Calculated properties

When an H atom (neighbours Ga at 1.57 Å (which has 3 O); nearest O at 2.76 and 2.80 Å) at an O vacancy holding one H (charge +1; as H on metal; the missing O was bonded to 2 Ga and 1 Zn; nearest metals Ga at 1.9 Å, Zn at 2.7 Å, Ga at 3.1 Å, Zn at 3.2 Å and Ga at 3.3 Å) in low-density a-InGaZnO4 (ρ = 5.24 g/cm³) is calculated with HSE06 on r²SCAN geometries (remark: such values missed their lab check, which had only other elements; a learned potential made the glass), the electric quadrupole coupling constant C_Q of the ²H nucleus is 0.075 MHz and the electric field gradient asymmetry parameter is 0.04.